Computed values

At the DFT (PBEsol) level, Cu3Ge2Hg2NaS8 [C2, no. 5] shows an E_mix (ref. Na2HgGeS4 and Cu2HgGeS4, both I-42m) of 21.01 meV/atom.